First-principles data

Compound	Symmetry	Case	Method	Remark	Result
LiLa2CoO6	I4/m	-	r2SCAN	-	atomic volume 11.1 A^3/atom
Mg2Hf2HgB7	P-3m1, trigonal	-	r2SCAN	-	atomic volume 11.2 A^3/atom
alpha-quartz BeF2	P3121	(10-11) surface	r²SCAN+rVV10	-	surface formation energy 0.91 J m-2
Na2Ni3Ge5(011)	Ibam, orthorhombic	nonmagnetic calculation	r²SCAN+rVV10	-	WF 4.00 eV
CuBe3CoO5(11-23)	P63mc, hexagonal	nonmagnetic calculation	r²SCAN+U	may be polar	surface formation energy 2.16 J m-2
KSr2YPtZn3	Cm, monoclinic	-	r²SCAN+rVV10	-	ΔEf -0.45 eV per atom
NbOsSb	P-62m, hexagonal	-	r2SCAN	-	largest atom-resolved magnetic moment 0.62 Bohr magnetons; saturation magnetisation μ_0M_s 0.00 T; Fermi-level spin polarization magnitude 0.00 %; lowest energy among non-FM spin configurations, referenced to FM -15 meV per magnetic atom
Zr2W3Re	P63/mmc	-	r2SCAN	-	magnetic moment 0.00 Bohr magnetons per atom